Pd4Ni4PtFeMn2 in P1 by HSE06 (remark: doubtful: it includes the strain energy of another functional's geometry) => energy of mixing ΔE_mix (reference states: Mn2FePtNi8 and Mn2FePtPd8, both in space group Cm) -15.16 meV/atom
CaZr2TeO8 in Cmmm, S substituting for O (next to 1 Ca, 1 Te and 1 Zr), 1 in 16 by PBEsol => energy of substitution 3.53 eV
FeB-type LaSi (001), 6.0 Å thick film by r2SCAN => average nearest-neighbor distance ⟨dNN⟩ 2.711 Å, slab thickness between the outermost nuclei 4.411 Å, shortest interatomic distance 2.475 Å
Sn3FeLa in I4mm by PET-OMat-S (machine-learned potential) (remark: without LO-TO splitting) => top zone-centre optical mode 269 cm-1